formula	space group	system	method	result
YRu2Sb2	I4/mmm, tetragonal	-	revTPSS	DOS within ~0.2 eV of EF 0.450 states/eV per atom
TiInSeS	R3m	on the lattice of ZrInSeS	DFT-r2SCAN	DOS within ~0.2 eV of EF 0.792 states/eV per atom; avg. Fermi velocity vF 2.843 10⁵ m/s; isotropically averaged Drude plasma energy 2.978 eV; Drude ħω_p (ab-plane component) 3.534 eV; free-carrier plasma energy in the c direction 1.277 eV; ⟨ρλ⟩ (orientational average) 19.22 10⁻¹⁶ Ω m²
LuNi4Sn	F-43m, cubic	-	optB88-vdW	DOS within ~0.2 eV of EF 0.869 states/eV per atom
Zr4CN	Cmmm, orthorhombic	+1% equibiaxial strain in (010)	optB86b-vdW	DOS within ~0.2 eV of EF 0.632 states/eV per atom; E_strain 3.369 meV per atom; mean in-plane stress σ∥ (positive = tensile) 3.442 GPa
Ti2ZrVGe2	P-4m2, tetragonal	-	HSEsol	DOS within ~0.2 eV of EF 0.619 states/eV per atom
PdNiGe	P4/nmm, tetragonal	-0.75% equibiaxial strain in (110)	rev-vdW-DF2	DOS within ~0.2 eV of EF 0.168 states/eV per atom
Ba2Ag	I4/mcm	-	DFT-HSE06	DOS within ~0.2 eV of EF 0.980 states/eV per atom; VRH shear modulus G 6.59 GPa; isotropic Young's modulus in the Voigt–Reuss–Hill (VRH) scheme 17.04 GPa; elastic stiffness constant C11 26.71 GPa; elastic stiffness constant C12 8.95 GPa; elastic stiffness constant C13 6.49 GPa
ScNiAl	P63/mmc, hexagonal	-	DFT (LDA)	DOS within ~0.2 eV of EF 0.572 states/eV per atom